Simulation summary

tetragonal Bi1 Co1 La3 in I4/mcm | PBEsol | ΔE_f: -0.50 eV per atom